Calculated properties

At the DFT-r2SCAN level, black sodalite (Al₃Na₄Si₃O₁₂) shows a compression modulus of 31 GPa. At the DFT-r2SCAN level, Al₃Ca₂Ge (R3̄m) shows a compression modulus of 62 GPa. According to DFT-r2SCAN, GaPd₇As₂ (I4/mmm) has a compression modulus of 160 GPa. At the r2SCAN+rVV10 level, NiNb₂Se₂S₄ (C2/m) shows a compression modulus of 46 GPa. According to r2SCAN+rVV10, cesium tetrathiomolybdate (Pnma) has a compression modulus of 17 GPa. At the r2SCAN+rVV10 level, C₁₃H₁₄Co (Pc) shows a compression modulus of 13 GPa. According to r2SCAN+U+rVV10, MnMg₃Cl₈ (R3̄m) has a compression modulus of 24 GPa. According to DFT-r2SCAN, Co₄MnTi₃ (R3̄m) has a compression modulus of 164 GPa.